First-principles data

[DFT-r2SCAN] BaYb2CuO5 (space group Pnma): electron DOS mass m_de = 14 m_e, CB effective density of states at 300 K = 1.3e+21 per cm³, gap to the next-higher conduction band in the same spin channel = 0.00 eV, m_h* = 1.9 m_e, m*_DOS,h = 2.7 m_e, valence-band effective DOS at 300 K = 1.1e+20 per cm³
[DFT-r2SCAN] thiospinel CoRh2S4 (space group Fd-3m): electron DOS mass m_de = 4.0 m_e, CB effective density of states at 300 K = 2e+20 per cm³, gap to the next-higher conduction band in the same spin channel = 0.00 eV, m_h* = 0.79 m_e, m*_DOS,h = 2.6 m_e, valence-band effective DOS at 300 K = 1.1e+20 per cm³
[r2SCAN+rVV10] C8H7N3O4 (space group P-1): electron DOS mass m_de = 6.5 m_e, CB effective density of states at 300 K = 4.1e+20 per cm³, splitting between the lowest and second-lowest conduction bands = 0.02 eV, m_h* = 10 m_e, m*_DOS,h = 13 m_e, valence-band effective DOS at 300 K = 1.1e+21 per cm³
[r2SCAN+rVV10] Cd(SH)I (space group Pmn2_1): electron DOS mass m_de = 0.28 m_e, CB effective density of states at 300 K = 3.7e+18 per cm³, splitting between the lowest and second-lowest conduction bands = 1.83 eV, m_h* = 0.81 m_e, m*_DOS,h = 1.3 m_e, valence-band effective DOS at 300 K = 3.7e+19 per cm³
[r2SCAN+rVV10] RbBaAsSe4 (space group P21/m): electron DOS mass m_de = 1.0 m_e, CB effective density of states at 300 K = 2.5e+19 per cm³, splitting between the lowest and second-lowest conduction bands = 0.38 eV, m_h* = 0.77 m_e, m*_DOS,h = 2.0 m_e, valence-band effective DOS at 300 K = 7.3e+19 per cm³
[DFT-r2SCAN] MgSn2O2(PO4)2 (space group Fdd2): electron DOS mass m_de = 0.44 m_e, CB effective density of states at 300 K = 7.3e+18 per cm³, splitting between the lowest and second-lowest conduction bands = 1.66 eV, m_h* = 14 m_e, m*_DOS,h = 10 m_e, valence-band effective DOS at 300 K = 8.5e+20 per cm³
[DFT-r2SCAN] Y2Zr2S7 (space group Imm2): electron DOS mass m_de = 0.84 m_e, CB effective density of states at 300 K = 1.9e+19 per cm³, splitting between the lowest and second-lowest conduction bands = 1.04 eV, m_h* = 0.58 m_e, m*_DOS,h = 0.80 m_e, valence-band effective DOS at 300 K = 1.8e+19 per cm³
[r2SCAN+rVV10] Hg3GeO4 (space group P1): electron DOS mass m_de = 0.63 m_e, CB effective density of states at 300 K = 1.3e+19 per cm³, splitting between the lowest and second-lowest conduction bands = 1.94 eV, m_h* = 1.4 m_e, m*_DOS,h = 2.8 m_e, valence-band effective DOS at 300 K = 1.2e+20 per cm³
[DFT-r2SCAN] Ce2PdS4 (space group Fdd2): electron DOS mass m_de = 22 m_e, CB effective density of states at 300 K = 2.5e+21 per cm³, gap to the next-higher conduction band in the same spin channel = 0.00 eV, m_h* = 3.5 m_e, m*_DOS,h = 5.2 m_e, valence-band effective DOS at 300 K = 2.9e+20 per cm³
[DFT-r2SCAN] Ag3AsO4 (silver arsenate) (space group C2/c): electron DOS mass m_de = 0.56 m_e, CB effective density of states at 300 K = 1.1e+19 per cm³, splitting between the lowest and second-lowest conduction bands = 2.19 eV, m_h* = 2.0 m_e, m*_DOS,h = 3.1 m_e, valence-band effective DOS at 300 K = 1.4e+20 per cm³
[r2SCAN+rVV10] Ba2SiTe2S2 (space group P2_1/m): electron DOS mass m_de = 0.77 m_e, CB effective density of states at 300 K = 1.7e+19 per cm³, splitting between the lowest and second-lowest conduction bands = 0.33 eV, m_h* = 0.71 m_e, m*_DOS,h = 0.87 m_e, valence-band effective DOS at 300 K = 2e+19 per cm³
[DFT-r2SCAN] K2LiVO4 (space group C2/m): electron DOS mass m_de = 12 m_e, CB effective density of states at 300 K = 1.1e+21 per cm³, splitting between the lowest and second-lowest conduction bands = 0.00 eV, m_h* = 12 m_e, m*_DOS,h = 10 m_e, valence-band effective DOS at 300 K = 8.2e+20 per cm³
[r2SCAN+rVV10] K3LaY2Se6 (space group C2/m): electron DOS mass m_de = 1.4 m_e, CB effective density of states at 300 K = 4.2e+19 per cm³, splitting between the lowest and second-lowest conduction bands = 0.26 eV, m_h* = 0.84 m_e, m*_DOS,h = 1.5 m_e, valence-band effective DOS at 300 K = 4.8e+19 per cm³
[r2SCAN+U+rVV10] RbBa2CrCl8 (space group P-1): electron DOS mass m_de = 15 m_e, CB effective density of states at 300 K = 1.4e+21 per cm³, gap to the next-higher conduction band in the same spin channel = 0.15 eV, m_h* = 9.0 m_e, m*_DOS,h = 7.6 m_e, valence-band effective DOS at 300 K = 5.3e+20 per cm³
[r2SCAN+rVV10] C7H10N6O8S (space group P-1): electron DOS mass m_de = 11 m_e, CB effective density of states at 300 K = 9.6e+20 per cm³, splitting between the lowest and second-lowest conduction bands = 0.02 eV, m_h* = 41 m_e, m*_DOS,h = 16 m_e, valence-band effective DOS at 300 K = 1.5e+21 per cm³
[r2SCAN+U] Na3NiIn2O6 (space group C2/m): electron DOS mass m_de = 9.6 m_e, CB effective density of states at 300 K = 7.4e+20 per cm³, gap to the next-higher conduction band in the same spin channel = 1.76 eV, m_h* = 7.2 m_e, m*_DOS,h = 5.4 m_e, valence-band effective DOS at 300 K = 3.2e+20 per cm³
[DFT-r2SCAN] Ba4RhSbO8 (space group Cmmm): electron DOS mass m_de = 2.3 m_e, CB effective density of states at 300 K = 8.7e+19 per cm³, splitting between the lowest and second-lowest conduction bands = 2.12 eV, m_h* = 3.2 m_e, m*_DOS,h = 4.5 m_e, valence-band effective DOS at 300 K = 2.4e+20 per cm³
[r2SCAN+U] Li2UF6 (space group P-31m): electron DOS mass m_de = 31 m_e, CB effective density of states at 300 K = 4.4e+21 per cm³, gap to the next-higher conduction band in the same spin channel = 0.00 eV, separation between the spin-up and spin-down conduction band minima = 0.68 eV, m*_DOS,h = 25 m_e, valence-band effective DOS at 300 K = 3.1e+21 per cm³
[DFT-r2SCAN] LiPb2CeS4 (space group P2/m): electron DOS mass m_de = 4.9 m_e, CB effective density of states at 300 K = 2.7e+20 per cm³, gap to the next-higher conduction band in the same spin channel = 0.01 eV, m*_DOS,h = 31 m_e, valence-band effective DOS at 300 K = 4.3e+21 per cm³, energy separation to the next valence band of the same spin = 0.84 eV
[DFT-r2SCAN] AcAgOSe (space group P4/nmm): electron DOS mass m_de = 0.23 m_e, CB effective density of states at 300 K = 2.8e+18 per cm³, splitting between the lowest and second-lowest conduction bands = 1.64 eV, m_h* = 0.72 m_e, m*_DOS,h = 1.5 m_e, valence-band effective DOS at 300 K = 4.7e+19 per cm³
[r2SCAN+rVV10] Rb2(N3)Br (space group P4/mbm): electron DOS mass m_de = 0.98 m_e, CB effective density of states at 300 K = 2.4e+19 per cm³, splitting between the lowest and second-lowest conduction bands = 0.22 eV, m_h* = 2.6 m_e, m*_DOS,h = 4.4 m_e, valence-band effective DOS at 300 K = 2.3e+20 per cm³
[DFT-r2SCAN] Nd3TaO7 (space group C2221): electron DOS mass m_de = 1.7 m_e, CB effective density of states at 300 K = 5.8e+19 per cm³, splitting between the lowest and second-lowest conduction bands = 0.05 eV, m_h* = 2.1 m_e, m*_DOS,h = 2.7 m_e, valence-band effective DOS at 300 K = 1.1e+20 per cm³
[DFT-r2SCAN] SrPt(BO3)2 (space group R-3): electron DOS mass m_de = 6.1 m_e, CB effective density of states at 300 K = 3.8e+20 per cm³, splitting between the lowest and second-lowest conduction bands = 0.40 eV, m_h* = 2.5 m_e, m*_DOS,h = 8.2 m_e, valence-band effective DOS at 300 K = 5.8e+20 per cm³
[DFT-r2SCAN] BiCuF6 (space group Fm-3m): electron DOS mass m_de = 15 m_e, CB effective density of states at 300 K = 1.5e+21 per cm³, gap to the next-higher conduction band in the same spin channel = 0.00 eV, m_h* = 0.37 m_e, m*_DOS,h = 0.83 m_e, valence-band effective DOS at 300 K = 1.9e+19 per cm³
[r2SCAN+rVV10] MgTeO3·6H2O (space group R3): electron DOS mass m_de = 5.1 m_e, CB effective density of states at 300 K = 2.9e+20 per cm³, splitting between the lowest and second-lowest conduction bands = 0.08 eV, m_h* = 6.3 m_e, m*_DOS,h = 20 m_e, valence-band effective DOS at 300 K = 2.3e+21 per cm³
[DFT-r2SCAN] Li4PmDy3Se8 (space group R-3m): electron DOS mass m_de = 0.95 m_e, CB effective density of states at 300 K = 2.3e+19 per cm³, splitting between the lowest and second-lowest conduction bands = 0.00 eV, m_h* = 0.77 m_e, m*_DOS,h = 2.1 m_e, valence-band effective DOS at 300 K = 7.4e+19 per cm³
[r2SCAN+rVV10] Rb3Sc2TiTe6 (space group C2/m): electron DOS mass m_de = 5.4 m_e, CB effective density of states at 300 K = 3.2e+20 per cm³, gap to the next-higher conduction band in the same spin channel = 0.00 eV, m_h* = 8.9 m_e, m*_DOS,h = 7.4 m_e, valence-band effective DOS at 300 K = 5.1e+20 per cm³
[DFT-r2SCAN] Cu3AuS2 (space group P1): electron DOS mass m_de = 0.77 m_e, CB effective density of states at 300 K = 1.7e+19 per cm³, splitting between the lowest and second-lowest conduction bands = 0.55 eV, m_h* = 0.57 m_e, m*_DOS,h = 0.71 m_e, valence-band effective DOS at 300 K = 1.5e+19 per cm³
[DFT-r2SCAN] LiCa2InGe2 (space group Pnma): electron DOS mass m_de = 0.85 m_e, CB effective density of states at 300 K = 2e+19 per cm³, splitting between the lowest and second-lowest conduction bands = 0.00 eV, m_h* = 0.20 m_e, m*_DOS,h = 0.26 m_e, valence-band effective DOS at 300 K = 3.3e+18 per cm³
[r2SCAN+U] ZnV2O(PO4)2 (space group Pnma): electron DOS mass m_de = 8.4 m_e, CB effective density of states at 300 K = 6.1e+20 per cm³, gap to the next-higher conduction band in the same spin channel = 0.00 eV, separation between the spin-up and spin-down conduction band minima = 1.28 eV, m_h* = 4.4 m_e, m*_DOS,h = 2.5 m_e
[r2SCAN+rVV10] CuC12N4H8Br2 (space group P-1): electron DOS mass m_de = 9.0 m_e, CB effective density of states at 300 K = 6.7e+20 per cm³, gap to the next-higher conduction band in the same spin channel = 0.91 eV, separation between the spin-up and spin-down conduction band minima = 0.96 eV, m_h* = 16 m_e, m*_DOS,h = 11 m_e
[r2SCAN+rVV10] C12H10Na2O6P2 (space group C2/c): electron DOS mass m_de = 10 m_e, CB effective density of states at 300 K = 8e+20 per cm³, splitting between the lowest and second-lowest conduction bands = 0.00 eV, m_h* = 17 m_e, m*_DOS,h = 9.5 m_e, valence-band effective DOS at 300 K = 7.3e+20 per cm³